DFT results

Formula; System; Theory; Remark; Initial-state zinc 1s core-electron binding energy minus its mean value in the film without defects [eV]; Initial-state Zn 1s core-level shift (CLS) from the same atom's binding energy in the pristine structure [eV]
amorphous InGaZnO_x (In/Ga/Zn molar ratio 4/2/3); "Zn atom (bonded to 4 O and 1 H; to 4 O without the defect; 2.01 Å from the defect) at interstitial H (charge -1; as H on metal; nearest metals Zn at 1.6 Å, Zn at 2.0 Å, Ga at 2.5 Å, In at 3.2 Å and In at 3.2 Å)"; r²SCAN; "not checked against measurements; a learned potential made the glass; usually not the lowest form at this charge; without the cell's charged background, about 0.2 eV higher per unit of positive charge; with the core hole its sign may differ"; -0.25; -0.26
amorphous InGaZnO_x (In/Ga/Zn molar ratio 5/1/6); "Zn atom (bonded to 5 O; 3.49 Å from the defect) at an O vacancy holding one H (charge +1; as H on metal; the missing O was bonded to 1 In, 1 Ga and 2 Zn; nearest metals Zn at 1.9 Å, In at 2.0 Å, Ga at 2.9 Å, Zn at 3.5 Å and Zn at 3.6 Å)"; r²SCAN; "not checked against measurements; a learned potential made the glass; includes a lasting rearrangement of the glass; without the cell's charged background, about 0.2 eV higher per unit of positive charge; with the core hole its sign may differ"; 0.03; 0.07
amorphous InGaZnO_x (In/Ga/Zn molar ratio 3/1/2); "Zn atom (bonded to 4 O; 3.86 Å from the defect) at an O vacancy holding one H (charge +1; as H on metal; the missing O was bonded to 4 In; nearest metals In at 2.0 Å, In at 2.3 Å, In at 2.4 Å, In at 2.4 Å and In at 3.4 Å)"; r²SCAN; "not checked against measurements; a learned potential made the glass; the structure isn't a minimum in HSE06; includes a lasting rearrangement of the glass; without the cell's charged background, about 0.2 eV higher per unit of positive charge; with the core hole its sign may differ"; 0.33; 0.07
amorphous Ga-Zn mixed oxide with a molar Ga-to-Zn ratio of 1:2; "Zn atom (bonded to 3 O; 2.13 Å from the defect) at an O vacancy (charge +2; the missing O was bonded to 1 Ga and 2 Zn; nearest metals Zn at 2.1 Å, Ga at 2.5 Å, Zn at 2.5 Å, Ga at 2.6 Å and Ga at 3.7 Å)"; r²SCAN; "not checked against measurements; a learned potential made the glass; without the cell's charged background, about 0.2 eV higher per unit of positive charge; with the core hole its sign may differ"; 0.29; 0.42
low-density a-InGaZnO4 (ρ = 5.24 g/cm³); "Zn atom (bonded to 4 O; 3.63 Å from the defect) at an O vacancy (charge +2; the missing O was bonded to 2 Ga and 1 Zn; nearest metals Zn at 2.8 Å, Ga at 3.0 Å, Ga at 3.1 Å, Ga at 3.1 Å and Zn at 3.1 Å)"; r²SCAN; "not checked against measurements; a learned potential made the glass; includes a lasting rearrangement of the glass; without the cell's charged background, about 0.2 eV higher per unit of positive charge; with the core hole its sign may differ"; 0.37; 0.17
amorphous In-Zn mixed oxide with a molar In-to-Zn ratio of 1:5; "Zn atom (bonded to 4 O; 3.90 Å from the defect) at an O vacancy holding one H (charge +1; as H on metal; the missing O was bonded to 1 In and 3 Zn; nearest metals Zn at 1.9 Å, Zn at 2.0 Å, In at 2.4 Å, Zn at 2.8 Å and Zn at 3.1 Å)"; r²SCAN; "not checked against measurements; a learned potential made the glass; without the cell's charged background, about 0.2 eV higher per unit of positive charge; with the core hole its sign may differ"; -0.10; -0.01
amorphous In-Ga-Zn oxide (In:Ga:Zn = 1:3:2); "Zn atom (neighbours O at 1.92, 1.96 and 1.98 Å; H at 1.76 Å; nearest metal Ga at 2.96 Å; 1.76 Å from the defect) at interstitial H (charge -1; as H on metal; nearest metals Zn at 1.8 Å, In at 1.8 Å, Ga at 2.6 Å, Zn at 2.9 Å and Zn at 3.0 Å)"; r²SCAN; "not checked against measurements; a learned potential made the glass; usually not the lowest form at this charge; without the cell's charged background, about 0.2 eV higher per unit of positive charge; with the core hole its sign may differ"; 0.19; 0.41
amorphous InGaZnO_x (In/Ga/Zn molar ratio 1/3/6); "Zn atom (bonded to 5 O; to 4 O without the defect; 3.95 Å from the defect) at an O vacancy holding one H (charge -1; as H on metal; the missing O was bonded to 1 In, 1 Ga and 1 Zn; nearest metals Ga at 2.1 Å, Zn at 2.3 Å, Zn at 3.1 Å, In at 3.4 Å and Zn at 3.5 Å)"; r²SCAN; "not checked against measurements; a learned potential made the glass; it may ionize in a larger cell; metals trap two of the electrons, and in HSE06 such forms are almost never as stable as charge +1; without the cell's charged background, about 0.2 eV higher per unit of positive charge; with the core hole its sign may differ"; -0.29; -0.33
amorphous InGaZnO_x (In/Ga/Zn molar ratio 3/1/1); "Zn atom (bonded to 4 O; 3.43 Å from the defect) at interstitial H (charge -1; as H on metal; nearest metals Zn at 1.7 Å, In at 1.9 Å, Zn at 2.5 Å, Ga at 3.0 Å and In at 3.1 Å)"; r²SCAN; "not checked against measurements; a learned potential made the glass; usually not the lowest form at this charge; without the cell's charged background, about 0.2 eV higher per unit of positive charge; with the core hole its sign may differ"; 0.03; -0.13
amorphous InGaZnO_x (In/Ga/Zn molar ratio 2/1/2); "Zn atom (with a share of the trapped electrons; neighbours O at 1.94, 2.01 and 2.03 Å; nearest metal In at 2.53 Å; 4.33 Å from the defect) at interstitial H (charge -1; as a hydroxyl; nearest metals Zn at 2.6 Å, In at 2.7 Å, In at 2.7 Å, Zn at 2.9 Å and In at 2.9 Å)"; r²SCAN; "not checked against measurements; a learned potential made the glass; it may ionize in a larger cell; metals trap two of the electrons, and in HSE06 such forms are almost never as stable as charge +1; without the cell's charged background, about 0.2 eV higher per unit of positive charge; with the core hole its sign may differ"; 0.36; 0.14
amorphous Ga-Zn mixed oxide with a molar Ga-to-Zn ratio of 1:5; "Zn atom (bonded to 4 O; 2.41 Å from the defect) at interstitial H (charge -1; as a hydroxyl; nearest metals Zn at 2.4 Å, Zn at 2.4 Å, Zn at 2.4 Å, Ga at 2.9 Å and Zn at 2.9 Å)"; r²SCAN; "not checked against measurements; a learned potential made the glass; metals trap two of the electrons, and in HSE06 such forms are almost never as stable as charge +1; without the cell's charged background, about 0.2 eV higher per unit of positive charge; with the core hole its sign may differ"; 0.03; 0.18
amorphous InGaZnO_x (In/Ga/Zn molar ratio 2/1/3); "Zn atom (bonded to 4 O; 2.56 Å from the defect) at interstitial H (charge -1; as a hydroxyl; nearest metals Zn at 2.4 Å, Zn at 2.6 Å, In at 2.7 Å, In at 2.7 Å and Zn at 2.8 Å)"; r²SCAN; "not checked against measurements; a learned potential made the glass; it may ionize in a larger cell; metals trap two of the electrons, and in HSE06 such forms are almost never as stable as charge +1; includes a lasting rearrangement of the glass; without the cell's charged background, about 0.2 eV higher per unit of positive charge; with the core hole its sign may differ"; 0.52; 0.20
amorphous In-Zn oxide (In:Zn = 1:2); "Zn atom (bonded to 5 O; to 4 O without the defect; 2.59 Å from the defect) at interstitial H (charge -1; as a hydroxyl; nearest metals Zn at 2.3 Å, Zn at 2.6 Å, Zn at 2.6 Å, Zn at 2.6 Å and Zn at 2.7 Å)"; r²SCAN; "not checked against measurements; a learned potential made the glass; it may ionize in a larger cell; metals trap two of the electrons, and in HSE06 such forms are almost never as stable as charge +1; without the cell's charged background, about 0.2 eV higher per unit of positive charge; with the core hole its sign may differ"; -0.10; -0.30
amorphous In-Ga-Zn oxide (In:Ga:Zn = 1:1:2); "Zn atom (bonded to 4 O; 3.95 Å from the defect) at an O vacancy (charge 0; the missing O was bonded to 1 In and 2 Ga; nearest metals Ga at 1.5 Å, Ga at 1.6 Å, In at 2.3 Å, Zn at 3.1 Å and Ga at 3.4 Å)"; r²SCAN; "not checked against measurements; a learned potential made the glass; with the core hole its sign may differ"; 0.10; -0.03
amorphous InGaZnO_x (In/Ga/Zn molar ratio 4/1/1); "Zn atom (bonded to 5 O; 2.69 Å from the defect) at an O vacancy (charge 0; the missing O was bonded to 3 In and 1 Zn; nearest metals In at 1.9 Å, In at 2.0 Å, In at 2.4 Å, Zn at 2.7 Å and Ga at 3.6 Å)"; r²SCAN; "not checked against measurements; a learned potential made the glass; it may ionize in a larger cell; with the core hole its sign may differ"; -0.21; 0.19
amorphous In-Ga-Zn oxide (In:Ga:Zn = 1:1:4); "Zn atom (bonded to 4 O; 3.12 Å from the defect) at an O vacancy (charge 0; the missing O was bonded to 1 In, 1 Ga and 1 Zn; nearest metals In at 1.1 Å, Zn at 1.8 Å, Ga at 2.9 Å, Zn at 3.1 Å and Zn at 3.3 Å)"; r²SCAN; "not checked against measurements; a learned potential made the glass; with the core hole its sign may differ"; 0.00; -0.08
amorphous InGaZnO_x (In/Ga/Zn molar ratio 2/2/1); "Zn atom (bonded to 5 O; 2.76 Å from the defect) at interstitial H (charge +1; as a hydroxyl; nearest metals Ga at 2.4 Å, In at 2.5 Å, Zn at 2.8 Å, Ga at 2.9 Å and In at 3.4 Å)"; r²SCAN; "not checked against measurements; a learned potential made the glass; without the cell's charged background, about 0.2 eV higher per unit of positive charge; with the core hole its sign may differ"; 0.11; 0.49
amorphous Ga-Zn oxide (Ga:Zn = 1:1); "Zn atom (bonded to 4 O; 3.72 Å from the defect) at an O vacancy holding two H (charge 0; as two H on metals; the missing O was bonded to 2 Ga and 2 Zn; nearest metals Ga at 1.9 Å, Zn at 2.3 Å, Zn at 2.7 Å, Zn at 3.0 Å and Ga at 3.0 Å)"; r²SCAN; "not checked against measurements; a learned potential made the glass; with the core hole its sign may differ"; -0.86; -0.12
amorphous InGaZnO_x (In/Ga/Zn molar ratio 2/3/1); "Zn atom (bonded to 4 O; 2.14 Å from the defect) at an O vacancy (charge 0; the missing O was bonded to 2 In, 1 Ga and 1 Zn; nearest metals Ga at 1.6 Å, In at 1.7 Å, Zn at 2.1 Å, In at 2.5 Å and In at 3.5 Å)"; r²SCAN; "not checked against measurements; a learned potential made the glass; with the core hole its sign may differ"; 0.48; 0.20
amorphous InGaZnO_x (In/Ga/Zn molar ratio 2/1/1); "Zn atom (bonded to 4 O; 3.70 Å from the defect) at interstitial H (charge -1; as H on metal; nearest metals Ga at 1.6 Å, In at 2.1 Å, Ga at 2.9 Å, Ga at 3.3 Å and Ga at 3.7 Å)"; r²SCAN; "not checked against measurements; a learned potential made the glass; usually not the lowest form at this charge; includes a lasting rearrangement of the glass; without the cell's charged background, about 0.2 eV higher per unit of positive charge; with the core hole its sign may differ"; -0.25; -0.08
amorphous InGaZnO_x (In/Ga/Zn molar ratio 5/1/3); "Zn atom (bonded to 4 O; 3.30 Å from the defect) at an O vacancy holding one H (charge +1; as H on metal; the missing O was bonded to 2 In and 2 Zn; nearest metals Zn at 1.7 Å, In at 2.5 Å, In at 2.7 Å, Zn at 2.8 Å and Ga at 3.1 Å)"; r²SCAN; "not checked against measurements; a learned potential made the glass; includes a lasting rearrangement of the glass; without the cell's charged background, about 0.2 eV higher per unit of positive charge; with the core hole its sign may differ"; 0.08; -0.57